First-principles data

At the r2SCAN+rVV10 level, wurtzite-stannite Cu$_2$CdSiS$_4$ shows a magnetic moment per atom of 0.00 μB/atom.
At the DFT-HSE06 level, monoclinic YPaBr$_8$ [P2/c] shows a calculated direct gap E$_g$^dir of 3.38 eV.